{"compound": "rhombohedral ZnB9N(10-11) surface", "space_group": "R-3m", "system": "terminated by 3 B over B, from the bulk band edges", "method": "hybrid DFT (HSE06)", "ionization potential [eV]": 4.77}
{"compound": "monoclinic Ag4P2S7(11-1) surface", "space_group": "C2/c", "system": "terminated by Ag over S, from the bulk band edges", "method": "hybrid DFT (HSE06)", "ionization potential [eV]": 5.98}
{"compound": "rhombohedral PdCaBa3O6(02-21) surface", "space_group": "R-3c", "system": "terminated by O over BaCa, from the bulk band edges", "method": "hybrid DFT (HSE06)", "ionization potential [eV]": 5.15}
{"compound": "4H-Ge", "space_group": "P63/mmc", "system": "(0001) surface, ending in Ge over Ge, pattern: 1 of 2 that end so, from the bulk band edges", "method": "hybrid DFT (HSE06)", "ionization potential [eV]": 4.75, "lab value": "Ge (phase not stated): ionisation energy 4.8 eV (photothreshold)"}
{"compound": "In2AlN3", "space_group": "Cmc21", "system": "(100) surface, ending in In over N, from the bulk band edges", "method": "hybrid DFT (HSE06)", "ionization potential [eV]": 5.82}
{"compound": "rhombohedral Cr2PbRb2O8(01-12) surface", "space_group": "R-3m", "system": "terminated by Rb over O and O, from the bulk band edges", "method": "hybrid DFT (HSE06)", "ionization potential [eV]": 5.86}
{"compound": "monoclinic Ca2Sb2S5(001) surface", "space_group": "P2_1/c", "system": "terminated by Sb over S, Sb and S, from the bulk band edges", "method": "hybrid DFT (HSE06)", "ionization potential [eV]": 5.56}
{"compound": "half-Heusler TaCoSn", "space_group": "F-43m", "system": "(110) surface, ending in TaCoSn over TaCoSn, from the bulk band edges", "method": "hybrid DFT (HSE06)", "ionization potential [eV]": 5.15}
{"compound": "tetragonal Mo2Dy2O7(100) surface", "space_group": "I4_1/a", "system": "terminated by half a plane of O over half a plane of DyMo, half a plane of O and DyMoO3, from the bulk band edges", "method": "r2SCAN+U", "remark": "4f levels left out", "ionization potential [eV]": 4.23}
{"compound": "tetragonal SnPbTe2(100) surface", "space_group": "P4/mmm", "system": "terminated by half a plane of SnTe over PbTe, from the bulk band edges", "method": "hybrid DFT (HSE06)", "ionization potential [eV]": 4.23}
{"compound": "orthorhombic ordered Ba0.25Sr0.75O(201) surface", "space_group": "Cmmm", "system": "terminated by BaSr3O4 over BaSr3O4, from the bulk band edges", "method": "hybrid DFT (HSE06)", "ionization potential [eV]": 4.27}
{"compound": "Zn4B6O12Te", "space_group": "I-43m", "system": "(110) surface, ending in half a plane of B over 2 O, from the bulk band edges", "method": "DFT (r2SCAN)", "ionization potential [eV]": 7.34}
{"compound": "triclinic SeS(001) surface", "space_group": "P1", "system": "terminated by half a plane of Se over S, S, Se and S, from the bulk band edges", "method": "hybrid DFT (HSE06)", "ionization potential [eV]": 5.60}
{"compound": "cubic Ba4NaSb3O12(100) surface", "space_group": "Im-3m", "system": "terminated by half a plane of Ba4O2 over O, from the bulk band edges", "method": "DFT (r2SCAN)", "ionization potential [eV]": 4.29}
{"compound": "BaIr2Si9", "space_group": "C2/c", "system": "(111) surface, ending in BaSi over 4 Si, from the bulk band edges", "method": "hybrid DFT (HSE06)", "ionization potential [eV]": 3.76}
{"compound": "rhombohedral Ir3LaSi7(11-23) surface", "space_group": "R-3c", "system": "terminated by La over Si, from the bulk band edges", "method": "hybrid DFT (HSE06)", "ionization potential [eV]": 3.09}